Simulation summary

We ran r2SCAN+rVV10 on a Hf₅AgSn₃(101̄0) slab (P6₃/mcm) and found that its work function is 4.31 eV.
When a Na₃InS₃(001) slab (C2/c) is calculated with DFT-r2SCAN, the surface energy is 0.34 J/m².
We ran r2SCAN+rVV10 on a ZrWO₄(11̄1) slab (P1̄) (against: TiO2) and found that its semilocal ionisation energy is 4.85 eV and its semilocal electron affinity is 4.08 eV.
We ran DFT-r2SCAN on nitrogen at an interstitial site (Nᵢ) in EuMgPd (Pnma) and found that its binding energy of one added N atom is 0.78 eV, its volume that one added N atom takes up is 2.5 Å³ and its change of the cell's net moment with one N atom added is -0.34 μB.
When a KSn₃Te₄(010) slab (Cmmm) is calculated with r2SCAN+rVV10, the work function is 4.46 eV.
When BaAl2Sb2O7 (R32) is calculated with r2SCAN+rVV10, the depth of the self-trapped hole's level is 2.05 eV and the hole self-trapping energy is 0.659 eV.
When Pb₇Ti₈GeO₃₂ (Fmm2) is calculated with DFT-HSE06, the net magnetic moment is 0.00 μB per atom.
When hexagonal GST-147 (P3̄m1) is calculated with DFT-r2SCAN, the electronic permittivity by r2SCAN is 41.82.
When Sc₄BSe₃ (Cmmm) is calculated with r2SCAN+rVV10, the elongation of the equilibrium shape is 1.07, the flatness of the equilibrium shape is 1.02, the share of the equilibrium shape on its main form of face is 67 %, the mean surface energy of the equilibrium shape is 0.884 J/m², the formation energy of a 5 nm particle is -1.432 eV per atom and the sphericity of the equilibrium shape is 0.81.
When a PbSnTe₂(210) slab (P4/mmm) is calculated with r2SCAN+rVV10, the surface energy is 0.38 J/m².
When HfTa₃C₂ (P3̄m1) is calculated with DFT (LDA), the mean surface energy of the equilibrium shape is 2.82 J/m², the share of the equilibrium shape on its main form of face is 66 %, the flatness of the equilibrium shape is 1.089, the elongation of the equilibrium shape is 1, the sphericity of the equilibrium shape is 0.89 and the formation energy of a 5 nm particle is -0.312 eV per atom.
When AlSiCN (Pmc2₁) is calculated with r2SCAN+rVV10, the formation energy is -0.88 eV per atom.
We ran DFT-r2SCAN on a Ta₂V₃Mn(112̄0) slab (R3̄m) (spin polarisation off) and found that its surface energy is 3.36 J/m².
We ran DFT-HSE06 on SnV2O7 (Pa-3) and found that its theoretical least direct gap is 4.28 eV and its theoretical band gap with spin-orbit coupling is 4.27 eV.
When Zr₃₀RuSn₁₈Si₅ (R3̄m) is calculated with DFT-r2SCAN, the formation energy is -0.75 eV per atom.
We ran r2SCAN+rVV10 on wurtzite indium phosphide (P6₃mc) and found that its density is 4.75 g/cm³, its energy above competing phases is -245 meV/atom and its cohesive energy is 3.44 eV/atom. Experimentally, InP (F-43m) has a density of 4.79 g/cm³ (theoretical density). Experimentally, InP (zincblende, F-43m) has a cohesive energy of 159 kcal/mol.